DFT results

Formula & Case & Method & Remark & Stable charge with the Fermi level at the VBM of amorphous InGaZn4O7 [e] & Stable charge with the Fermi level at the CBM of amorphous InGaZn4O7 [e] \\
\hline
Zn-site Hf with added H close to the a-Al$_2$O$_3$/a-InGaZn$_4$O$_7$ interface & z = 2.3 Å into amorphous InGaZn$_4$O$_7$, with z = 0 at interface 1 & DFT-HSE06 & one site in one model; shallow levels aren't counted & 3 & 1 \\
missing O atom near the interface of amorphous HfO$_2$ with amorphous InGaZn$_4$O$_7$ & layer: amorphous InGaZn$_4$O$_7$, distance from interface 2: 0.9 Å, bonded atoms: 1 Hf + 1 In + 2 Zn & TASK & one site in one model; shallow levels aren't counted; a nearby site is lower; a lower state of another sort isn't counted; a lower structure may be missing & 2 & 0.00 \\